## potassium hexafluoronickelate(110) surface (space group Fm3̄m), 5.7 Å film
PBEsol results
valence band maximum below the vacuum level: 7.9 eV

## GeSi₂(001) surface (space group Pmna), 11.0 Å film, hydrogen-capped
r2SCAN results
valence band maximum below the vacuum level: 4.8 eV

## AgYSe₂(100) surface (space group P4̄2₁m), 9.9 Å film
r²SCAN+rVV10 results
valence band maximum below the vacuum level: 6.2 eV

## lutetium niobate(001) surface (space group C2/m), 6.7 Å film
vdW-DF-cx results
valence band maximum below the vacuum level: 6.9 eV

## In2PAs (space group Cm), (010) surface, 4.2 Å film
HSE12 results
valence band maximum below the vacuum level: 5.8 eV

## YGaF6 (space group Fm-3m), (001) surface, 12.2 Å film
HSE06 results
valence band maximum below the vacuum level: 10.1 eV

## Ti₂Hf₃S₂Se₈ (space group C2/m), nanosheet, 2 layers
rVV10 results
valence band maximum below the vacuum level: 5.6 eV

## GaAuSe₂(010) surface (space group Pna2₁), 8.5 Å film
LDA results
valence band maximum below the vacuum level: 5.9 eV

## rubidium aluminate(110) surface (space group I4̄2d), 15.8 Å film
LDA results
valence band maximum below the vacuum level: 4.9 eV

## BiLi₂RbCl₆(112̄0) surface (space group R3̄), 9.9 Å film
HSE06 results
remark: doubtful: the cell's symmetry or starting geometry may have kept it from a lower structure
valence band maximum below the vacuum level: 7.8 eV

## FrSeO2F (space group P21/m), (010) surface, 16.5 Å film
BEEF-vdW results
valence band maximum below the vacuum level: 6.7 eV

## NiInO₃(100) surface (space group Pnma), 10.6 Å film
HSE06 results
valence band maximum below the vacuum level: 6.4 eV

## AgLaOSe(101) surface (space group P4/nmm), 11.2 Å film
LDA results
valence band maximum below the vacuum level: 3.4 eV

## BaTeSe₂(001) surface (space group C2/c), 7.2 Å film
rVV10 results
valence band maximum below the vacuum level: 4.7 eV

## Ge₃C₂(110) surface (space group Imm2), 11.4 Å film
HSE06 results
valence band maximum below the vacuum level: 4.9 eV

## Ge₂SeTe (space group Pmc2₁), nanosheet, 2 layers
HSE12 results
remark: doubtful
valence band maximum below the vacuum level: 4.4 eV